Formula & Symmetry & Functional & Remark & Piezo coefficient d31 [pC/N] & Piezo coefficient d32 [pC/N] & Piezo coefficient d33 [pC/N] & Piezo coefficient d35 [pC/N] \\
\hline
Ag3P11 & #8 & DFT-r2SCAN & signs depend on the cell's orientation & -1.2 & 1.0 & -0.7 & 1.5 \\